| crystal | functional | remark | reaction energy relative to isolated adsorbed species, without coadsorbate interactions [eV] |
|---|---|---|---|
| the reaction CHCCHC* → CHCCH* + C* on Rh(100) | r2SCAN+rVV10//rev-vdW-DF2 | not checked against measurements | -0.46 |